r2SCAN+rVV10 gives the CdSb₂(411) surface (I4₁22) an E_surf of 0.6 J m-2. HSEsol gives Ca2SiSe4 (Pnma) a formation energy of -1.5 eV atom⁻¹. r2SCAN+U predicts that NiZn₂SeO₆ (C2/c) has a mass per unit volume of 5.75 g/cc and a decomposition energy ΔEd (compound minus competing phases) of 35 meV per atom. r2SCAN meta-GGA predicts that Cd₄CeSr₄LiP₇ (R3m) has a magnetic moment of 0.0 μ_B/atom. r2SCAN meta-GGA gives In₂Cu₂Se₃S (C2) a formation energy of -0.6 eV atom⁻¹. r2SCAN meta-GGA predicts that PbInCa₂ (Fm3̄m) has a mass per unit volume of 5.70 g/cc, a decomposition energy ΔEd (compound minus competing phases) of 51 meV per atom, an atomization energy per atom of 2.95 eV atom⁻¹ and a total DOS at the Fermi energy of 0.53 per eV per atom. r2SCAN+U gives KSrIrWO6 (F-43m) a shear modulus G of 94 GPa and a modulus of elasticity of 243 GPa. r2SCAN meta-GGA predicts that SnGaSbO₆ (P4₂nm) has a magnetic moment of 0.0 μ_B/atom.